When zinc-blende BeTe(100) grown on cubic CuBr(100), fit 2 is calculated with r2SCAN+rVV10, the work of separation is 1.36 J/m2, the shortest cross-interface distance d_min is 2.39 Å and the dipole at the interface is 0.17 eV.